Simulation summary

MACE-MPA-0 (machine-learned potential) gives Sc4ZrFe5 in P4/mmm an energy of formation of -0.07 eV/atom. AM05 predicts that PtO2 in Pa-3 (remark: doubtful: it includes the strain energy of another functional's geometry) has an energy of formation of -0.40 eV/atom. Measurements on PtO2 (phase not stated) find a formation enthalpy of -133.3 kJ/mol. LDA predicts that ordered Ru$_{2}$Si$_{0.5}$Ge$_{0.5}$ in Pmn2$_{1}$, No. 31 (remark: doubtful: it includes the strain energy of another functional's geometry) has an energy of formation of -0.23 eV/atom. PBEsol predicts that Mn2Ru2PtNi3 in C2/m has an energy of formation of -0.02 eV/atom. PET-MAD-S 1.6 (machine-learned potential) predicts that AlZrHf$_{5}$As$_{2}$ in Amm2, No. 38 has an energy of formation of -0.67 eV/atom. PBEsol gives Y$_{3}$SbO$_{6}$ in R$\bar{3}$, No. 148 an energy of formation of -3.03 eV/atom. PET-OMat-S (machine-learned potential) predicts that ordered Zn$_{0.25}$Cd$_{0.75}$S in Pm, No. 6 has an energy of formation of -0.68 eV/atom. r²SCAN gives Cu$_{2}$CaSe$_{2}$ in P$\bar{3}$m1, No. 164 an energy of formation of -0.97 eV/atom. HSE06 predicts that SnPt$_{5}$Sb in P4/mmm, No. 123 (remark: doubtful: it includes the strain energy of another functional's geometry) has an energy of formation of -0.50 eV/atom. SevenNet-l3i5 (machine-learned potential) gives Y3TiCo8 in R3m an energy of formation of -0.22 eV/atom. HSE06 gives Al$_{3}$Ga$_{2}$InAs$_{6}$ in P3m1, No. 156 (remark: doubtful: it includes the strain energy of another functional's geometry) an energy of formation of -0.51 eV/atom. r2SCAN+rVV10 gives HfSnPt2Te8 in P2/m an energy of formation of -0.43 eV/atom.